Q: What does r2SCAN molecular dynamics give for the recoil ejection of SiBr from the surface of surface formed when 1.7 Br atoms per nm² are added to clean Si(100) with p(2×2) dimer buckling (single 16.93 eV recoil event, entire SiBr fragment knocked perpendicularly away from the surface, initially held by 3 Si–Si bonds with its Si atom 2.08 Å lower than the highest atom, lateral cell area 1.18 nm², 0 K)?
A: The atomic-sphere magnetic moment of the SiBr group at t = 77.82 fs is 0.25 μB, the atomic-sphere magnetic moment of the SiBr group at t = 91.34 fs is 0.28 μB and the atomic-sphere magnetic moment of the SiBr group at t = 104.44 fs is 0.30 μB.